First-principles data

compound  case  theory  remark  average position of the lowest majority-spin Nb d state in the conduction band above E_VBM [eV]  bottom of the lowest majority-spin Nb d level in the conduction band, above the valence band edge [eV]  upper band edge of the lowest majority-channel Nb d state in the conduction band relative to the VBM [eV]  occupied fraction of the lowest Nb d-derived majority-spin level inside the conduction band [%]  share on Nb of the lowest majority-spin Nb d level in the conduction band [%]
rhombohedral (R3m) InGaZnO4 in which 6.25% of the In is replaced by Nb ([Nb] = 7.7×10²⁰ cm⁻³)  Ga/Zn layer-ordered crystal, charge-neutral dopants repeated periodically, cell at the pristine-host r2SCAN lattice, dopant site 3m, spin-orbit omitted  r2SCAN meta-GGA  not checked against measurements; another form is close in energy, and other methods may prefer it; its carriers are neither clearly free nor bound  2.35  2.25  2.43  100  65